First-principles data

Q: What does r²SCAN+D4 give for actinium bromide [P6_3/mmc, no. 194]?
A: The net magnetic moment is 0.00 μB per atom.

Q: What does optB86b-vdW give for ScSbO3 [R-3]?
A: The net magnetic moment is 0.00 μB per atom.